Calculated properties

Q: What does r2SCAN+rVV10 give for one H2 molecule in a-As2Se3 (diffusion bottleneck in a single cell, its center 1.98 Å from the closest atom of the guest-free glass, closest contact d(H–Se) = 2.56 Å) (remark: a learned potential made the glass)?
A: The length of the hop over the barrier is 5.2 Å, the largest net move of an atom of the glass in the hop over the barrier is 1.0 Å, the barrier of that single hop from its shallower side (at coarser settings) is 0.29 eV and the barrier of that single hop from its deeper side (at coarser settings) is 0.50 eV.

Task: estimate the RPBE + harmonic transition-state theory on rescaled r2SCAN geometries and vibrations result for F interstitial migration in Os in No. 194 (∥ [001] (fastest axis), P_HF = P_H2 = 1 bar, dilute behavior assumed, formation of compound phases excluded) (remark: not checked against measurements; reaching this path from the most stable site may cost more).
Answer: log10 of the permeability in atoms/(m s) (100 °C) -103.9, log10 of the permeability in atoms/(m s) (400 °C) -49.7 and log10 of the permeability in atoms/(m s) (800 °C) -24.4

Q: What does HSE06 give for free-standing monolayer h-BN hosting Mg at one B site beside one missing N atom (remark: depends on the cell's size; not checked against measurements)?
A: The formation energy when neutral (from hcp Mg, α-B and N2 gas) is 8.19 eV.

Task: estimate the DD-PBE0 on HSE06 geometries result for an Al–F defect pair (Al_Hf–F_O) in polar orthorhombic HfO2 in No. 29 (charge +1, spin 1/2, on the O site with 3 Hf at a mean 2.10 Å, about C1 symmetry, nucleus: F with 2 Hf at 2.10 to 2.24 Å and 1 Al at 2.32 Å, part of the defect, 2.92 Å from the atom with the most spin) (remark: a lower, rearranged state exists; the electron may be partly the host's own).
Answer: isotropic ¹⁹F hyperfine coupling a -8.09 MHz, axial ¹⁹F hyperfine coupling b (A∥ = a + 2b) 1.74 MHz and net spin on the atom (in its Voronoi cell) -0.002 electrons

Task: estimate the PBEsol result for the rearranged defect that began as C on Zr's site in Zr2Si in I4/mcm (remark: not checked against measurements; a host atom left its site as it relaxed).
Answer: formation energy relative to that of C's most stable site (extreme Zr-rich limit, where a native defect costs no energy) 5.59 eV, formation energy relative to that of C's most stable site (extreme Si-rich limit, where a native defect costs no energy) 2.17 eV and formation energy relative to that of C's most stable site (chemical potentials midway between their two extremes) 3.08 eV

Task: estimate the RPBE on r2SCAN geometries result for vacancy-mediated Sc diffusion in Al3Ni2 in No. 164 (occupying the Al lattice site, associated with a missing Al atom) (remark: not checked against measurements; the host rearranges differently round the pair and the lone vacancy; in the lowest pair an atom of Ni has filled the Al vacancy and left its own site empty).
Answer: solute-vacancy binding energy (positive if they attract) 0.67 eV

Task: estimate the HSE06 ΔSCF on r2SCAN+rVV10 geometries result for a C atom (bonded to 3 H and N; C-N 1.46 Å) of intact adsorbed Zr(NMe2)4 on bare monoclinic-phase ZrO2 (-111) substrate (0.75 nm⁻² coverage) (remark: not checked against measurements; at best metastable, as a reacted form is lower).
Answer: core-level C 1s binding-energy shift (relative to C bonded to 3 H and N in gaseous Zr(NMe2)4, a mean over 8 such atoms) -0.18 eV

Task: estimate the rev-vdW-DF2 result for atomic H adsorbate/Rh(100) system.
Answer: shortest bond from adsorbate H to surface Rh 1.76 Å

Q: What does r2SCAN ΔSCF on r2SCAN+rVV10 geometries give for a C atom (in C2H6N; bonded to 3 H and N; one of 2 alike) of the adsorbed product of the step Ti(NMe2)4 → Ti(NMe2)3* + NMe2* on bare Cu(111) surface (1.14 nm⁻² coverage) (remark: not checked against measurements; the product may have lower forms)?
A: The core-level C 1s binding-energy shift (relative to C bonded to 3 H and N in gaseous Ti(NMe2)4, a mean over 8 such atoms, after adding the adsorbate-free surface's work function) is -0.83 eV, the initial-state part of the C 1s shift (relative to C bonded to 3 H and N in gaseous Ti(NMe2)4, a mean over 8 such atoms, after adding the adsorbate-free surface's work function) is 1.40 eV and the final-state (screening) part of the C 1s shift (relative to C bonded to 3 H and N in gaseous Ti(NMe2)4, a mean over 8 such atoms, after adding the adsorbate-free surface's work function) is -2.23 eV.

Task: estimate the transition-state theory on r2SCAN+rVV10 result for a H adatom on Ir(100) (remark: this method missed its lab check on barriers).
Answer: rate per path of hopping in the easiest direction (25 °C) 1.3e+11 s⁻¹ and rate per path of hopping in the easiest direction (100 °C) 3.5e+11 s⁻¹

Q: What does HISS give for a La–vacancy defect pair (La_Zr–V_O) in ordered Hf0.5Zr0.5O2 in No. 7 (O site, 1 Hf + 2 Zr neighbours at a mean 2.11 Å, net moment 1 μB at charge -2 and 0 μB at charge -3) (remark: one charge is never the lowest (negative U); the host also self-traps holes; such values missed their lab check)?
A: The vertical emission energy if radiative (hole capture at charge -3) is 5.10 eV.

Q: What does r²SCAN give for an O atom (bonded to 4 Zn; 3.94 Å from the defect) at an O vacancy holding one H (charge +1; as H on metal; the missing O was bonded to 1 Ga and 3 Zn; nearest metals Zn at 1.9 Å, Ga at 2.0 Å, Zn at 2.0 Å, Zn at 2.4 Å and Zn at 3.1 Å) in non-crystalline Ga-Zn oxide of metal composition Ga:Zn = 1:5 (remark: not checked against measurements; a learned potential made the glass; without the cell's charged background, about 0.2 eV higher per unit of positive charge; with the core hole its sign may differ)?
A: The initial-state O 1s binding-energy shift (relative to its element's mean in the defect-free film) is -0.07 eV and the initial-state O 1s binding-energy shift (relative to the same atom without the defect) is 0.00 eV.

Q: What does PBEsol give for atomic Y on single-layer graphene (isolated adatom) (remark: the same calculation in r2SCAN+rVV10 missed its lab check on barriers; assumes that the spin changes freely along the path)?
A: The hopping diffusion barrier in the easiest direction is 0.361 eV.

Q: What does r2SCAN ΔSCF on r2SCAN+rVV10 geometries give for a Zn atom (bonded to 2 Ge of the surface) of the adsorbed product of the step ZnEt* → Zn* + Et* (earlier: ZnEt2 dissociates at its bond to Et) on unpassivated germanium (100) in the p(2×2) tilted-dimer structure (0.78 nm⁻² coverage) (remark: not checked against measurements; the product may have lower forms)?
A: The core-level Zn 2p3/2 binding-energy shift (relative to Zn bonded to 2 C in gaseous ZnEt2) is -1.42 eV, the initial-state part of the Zn 2p3/2 shift (relative to Zn bonded to 2 C in gaseous ZnEt2) is 1.09 eV and the final-state (screening) part of the Zn 2p3/2 shift (relative to Zn bonded to 2 C in gaseous ZnEt2) is -2.51 eV.

Task: estimate the BEEF-vdW on rev-vdW-DF2 geometries result for an ordered monolayer of the alcohol C18H38O (R-OH → RO* + H*, R = octadecyl, H* on a surface anion) on bare tetragonal SrTiO3(001), SrO-ended (packing density 3.3 molecules/nm², 1 per supercell) (remark: this kind of calculation missed its lab check; such changes were mostly too negative).
Answer: change in work function on coating (the step in the vacuum level, with no band bending) 1.26 eV

Task: estimate the rev-vdW-DF2//r2SCAN+rVV10 result for the etch step (*N)(*O)2SiF + H2O(g) → (*N)(*O)SiF(OH) + *OH (H2O breaking the Si-O back bond) on a-Si2N2O with coverages of 1.7 nm⁻² for NH2, 3.4 nm⁻² for OH and 3.4 nm⁻² for NH (Si site, starting neighbours F 1.59 Å, O 1.62 Å, O 1.62 Å, N 1.70 Å, the 1.62 Å bond breaks, 1.18 nm² surface cell) (remark: r2SCAN+rVV10 missed its lab check on barriers; its edge-sharing tetrahedra may be unusually reactive; one patch of a glass that a learned potential made; one site of one small amorphous model; the surface is metastable, as it has a lower form).
Answer: activation barrier (from the adsorbed state) 1.50 eV, transition-state energy (relative to the separated reactants) 0.70 eV and reverse barrier 0.85 eV

Q: What does r2SCAN+rVV10 on rev-vdW-DF2 geometries give for an ordered monolayer of the phosphonic acid C12H27O3P (R-PO(OH)2 → RPO3H* + H*, R = dodecyl, H* on a surface anion) on bare RuO2(110) (5.1 molecules per nm², 2 per cell) (remark: this kind of calculation missed its lab check; r2SCAN+rVV10's magnetism here may be an artefact; such changes were mostly too negative; not every molecule is bonded to the surface; protons moved, so the layer isn't quite the equation's product; without spin, though the layer may be magnetic)?
A: The change in work function on coating is -0.57 eV.

Q: What does r2SCAN on HSE06 geometries give for Ge on Y's site next to a vacancy of O in cubic Y2O3 in Ia-3 (charge 0, spin 1/2, on the Y site with 6 O at a mean 2.28 Å, about C1 symmetry, nucleus: O with 1 Ge at 1.92 Å and 3 Y at 2.31 to 2.44 Å, 1.92 Å from the atom with the most spin) (remark: this charge is never the stable one; in a test radical the isotropic part was over 25% off the all-electron value)?
A: The isotropic ¹⁷O hyperfine coupling a is -18.9 MHz and the axial ¹⁷O hyperfine coupling b (A∥ = a + 2b) is -7.85 MHz.

Q: What does LAK on r2SCAN geometries give for an O atom (bonded to 3 Ga; 2.99 Å from the defect) at an O vacancy holding one H (charge +1; as H on metal; the missing O was bonded to 3 Ga; nearest metals Ga at 1.9 Å, Ga at 2.3 Å, Ga at 2.7 Å, Ga at 2.9 Å and Ga at 2.9 Å) in amorphous In-Ga oxide (In:Ga = 1:2) (remark: such values missed their lab check; a learned potential made the glass)?
A: The quadrupole coupling C_Q of ¹⁷O is 6.21 MHz.

Q: What does r²SCAN give for an O atom (bonded to 3 In and 1 Ga; to 2 In and 1 Ga without the defect; 2.92 Å from the defect) at an O vacancy with one H 3.7 Å away (charge -1; as H on metal; the missing O was bonded to 1 In and 2 Ga; the metals nearest to the vacant site are In at 1.5 Å, In at 2.0 Å, In at 2.4 Å, In at 3.3 Å and Ga at 3.3 Å) in amorphous In-Ga oxide (In:Ga = 1:1) (remark: not checked against measurements; a learned potential made the glass; it may ionize in a larger cell; metals trap two of the electrons, and in HSE06 such forms are almost never as stable as charge +1; without the cell's charged background, about 0.2 eV higher per unit of positive charge; with the core hole its sign may differ)?
A: The initial-state O 1s binding-energy shift (relative to its element's mean in the defect-free film) is -0.23 eV and the initial-state O 1s binding-energy shift (relative to the same atom without the defect) is 0.00 eV.

Q: What does LAK on r2SCAN geometries give for Ge-substituted α-Ga2O3 (R-3c) ([Ge] = 1.3×10²¹ cm⁻³, 3.12% of Ga sites) (neutral dopants arranged periodically, fixed undoped r2SCAN cell, without spin-orbit interaction) (remark: the same calculation in HSE06 missed its lab check)?
A: The Fermi level above the valence band edge is 4.984 eV, the optical effective mass of the electrons is 0.439 m_e and the unscreened plasma energy is 2.02 eV.

Q: What does r2SCAN-D4/SMD//B3LYP-D4 give for the wet-etch reaction in which aqueous HF2⁻ breaks the Si-Si bond of silicon modeled as a Si(SiH3)F2-SiH3 cluster (2 added explicit waters, c(etchant) = 1 mol/L, along the associative path) (remark: this method missed its lab check; the change with temperature is unreliable)?
A: The log10 of the Eyring rate per bond in s⁻¹ (80 °C, 1 mol/L of etchant) is 3.3.

Q: What does r2SCAN on HSE06 geometries give for a Cd–F defect pair (Cd_Ga–F_N) in hexagonal GaN (charge 0, spin 1/2, about C1 symmetry, nucleus: Ga with 3 N at 1.94 to 1.96 Å, with the most spin) (remark: this charge is never the stable one)?
A: The quadrupole coupling eQVzz/h of ⁶⁹Ga is 35.3 MHz and the net spin on the atom (in its Voronoi cell) is 0.305 electrons.

Q: What does CCSD(T)//ωB97X-D3(BJ) give for the gas-phase dissociation ZnCl2(OMe2) → ZnCl2 + Me2O (remark: not checked against measurements)?
A: The bond dissociation energy at 0 K is 0.82 eV.